tetragonal Y3Ni4B4C3 [I4/mmm] by r2SCAN meta-GGA => ω_p 3.2 eV, ⟨v_F²⟩^(1/2) 0.37 ×10⁶ m/s, electron–phonon coupling-weighted log-average phonon energy ħω_log 31 meV, Allen–Dynes root-mean-square phonon frequency ω_2 44 meV, λ⟨ω²⟩ 630 meV², energy below which phonons contribute 50% of the EPC constant λ 26 meV
Pr2Ni2In [P4/mbm] by r2SCAN meta-GGA => ω_p 3.6 eV, ⟨v_F²⟩^(1/2) 0.42 ×10⁶ m/s, total density of states at E_F (spin up + spin down) 0.64 per eV per atom, λ_ep 0.52, transport e-ph coupling strength (λ_tr) 0.53, median phonon energy weighted by α_tr²F(ω)/ω 10 meV
rock-salt ScSe by r2SCAN meta-GGA => ω_p 6.0 eV, ⟨v_F²⟩^(1/2) 0.69 ×10⁶ m/s, electron–phonon coupling-weighted log-average phonon energy ħω_log 8.0 meV, Allen–Dynes root-mean-square phonon frequency ω_2 12 meV, λ⟨ω²⟩ 210 meV², energy below which phonons contribute 50% of the EPC constant λ 8.9 meV
tetragonal TiW3 [P4/mmm] by r2SCAN meta-GGA => ω_p 7.2 eV, ⟨v_F²⟩^(1/2) 0.60 ×10⁶ m/s, electron–phonon coupling-weighted log-average phonon energy ħω_log 17 meV, Allen–Dynes root-mean-square phonon frequency ω_2 21 meV, λ⟨ω²⟩ 220 meV², energy below which phonons contribute 50% of the EPC constant λ 18 meV
RhSe2 [Pnma] by GGA-PBEsol => ω_p 1.6 eV, ⟨v_F²⟩^(1/2) 0.25 ×10⁶ m/s, total density of states at E_F (spin up + spin down) 0.31 per eV per atom, λ_ep 0.25, transport e-ph coupling strength (λ_tr) 0.24, median phonon energy weighted by α_tr²F(ω)/ω 16 meV
tetragonal La2IrPt3Al4 [P-4m2] by r2SCAN meta-GGA => ω_p 3.9 eV, ⟨v_F²⟩^(1/2) 0.41 ×10⁶ m/s, total density of states at E_F (spin up + spin down) 0.67 per eV per atom, λ_ep 0.67, transport e-ph coupling strength (λ_tr) 0.70, median phonon energy weighted by α_tr²F(ω)/ω 10 meV
tetragonal CaMgAu5 [I-4m2] by PBEsol with spin–orbit coupling => ω_p 4.6 eV, ⟨v_F²⟩^(1/2) 0.66 ×10⁶ m/s, total density of states at E_F (spin up + spin down) 0.35 per eV per atom, λ_ep 0.32, transport e-ph coupling strength (λ_tr) 0.32, median phonon energy weighted by α_tr²F(ω)/ω 8.4 meV
trigonal La3As2Te [P-3m1] by PBEsol with spin–orbit coupling => ω_p 3.1 eV, ⟨v_F²⟩^(1/2) 0.62 ×10⁶ m/s, total density of states at E_F (spin up + spin down) 0.28 per eV per atom, λ_ep 0.16, transport e-ph coupling strength (λ_tr) 0.19, median phonon energy weighted by α_tr²F(ω)/ω 16 meV